First-principles data

- Ru3RhAl4(110) surface (P4/mmm), 8.4 Å thin film: HSE06 workfunction 4.8 eV
- Sc2Ag2Al(110) surface (Cmmm), 8.4 Å thin film: r2SCAN workfunction 3.3 eV
- Ta3CSe3, neutral Ta vacancy in a sheet, 28-atom cell: BEEF-vdW (remark: doubtful) workfunction 5.2 eV
- ordered Mg2In2.5Ga0.5, (001) film, approximately 14 Å thick, indexed in the ordered unit cell, with Pb on the outermost In sites: LDA workfunction 4.1 eV
- W5Ag, (010) film, approximately 14 Å thick, {100} in cubic notation, with tantalum replacing the outermost tungsten: HSE12s workfunction 4.4 eV
- Ba2N(10-11) surface (R-3m), 10.1 Å thin film: r2SCAN workfunction 2.0 eV
- NpAu2Si2(100) surface (I4/mmm), 4.2 Å thin film: r2SCAN (remark: doubtful) workfunction 4.3 eV
- Pd4Cu5(100) surface (I4/mmm), 8.0 Å thin film: r2SCAN+D3(BJ) workfunction 4.6 eV
- Al5S8(001) surface (F-43m), 9.8 Å thin film: PBEsol workfunction 6.1 eV
- SrCa2Cu9 (C2/m), (100) surface, 12.6 Å film: r2SCAN workfunction 3.2 eV
- SnSeTe(110) surface (Pnma), 7.8 Å thin film: HSEsol workfunction 5.0 eV
- TaAl (P63/mmc), (10-10) surface, 12.6 Å film: r2SCAN+SOC workfunction 4.4 eV
- Zr2TaSe6, neutral Ta-on-Zr antisite defect in a sheet, 36-atom supercell: r2SCAN+SOC workfunction 5.1 eV
- Ca6Sn2O (Fm-3m), (111) surface, 22.5 Å film: TASK workfunction 2.8 eV
- TiSn4S5Se5, Bi at the S position (site 1 of 5) in a sheet, 1 of 10 replaced: r2SCAN (remark: doubtful) workfunction 5.0 eV
- Ti3TaRu2(110) surface (P4/mmm), 4.3 Å thin film: PBEsol workfunction 4.3 eV
- Sc6Ru5Co (Immm), (001) surface, 20.0 Å film: vdW-DF-cx workfunction 3.9 eV
- Y2Sb(101) surface (P4/nmm), 11.7 Å thin film: PBEsol workfunction 2.8 eV
- Au3Sn4(100) surface (C2/m), 7.5 Å thin film: vdW-DF3-opt2 workfunction 4.5 eV
- Tc2P3(100) surface (C2/m), 5.1 Å thin film: PBEsol workfunction 4.9 eV
- CsRbAuP(010) surface (Ama2), 11.4 Å thin film: PBEsol workfunction 2.1 eV
- Ta6Al7, (10-11) film, about 13 Å thick, with Ge for the outermost Al: PBEsol workfunction 4.0 eV
- NpPd2Si2 (I4/mmm), (100) surface, 4.0 Å film: PBEsol+SOC (remark: not the ground state) workfunction 4.2 eV
- Ba2CaReO6 (I4/m), (100) surface, 5.9 Å film: HSE06 workfunction 2.5 eV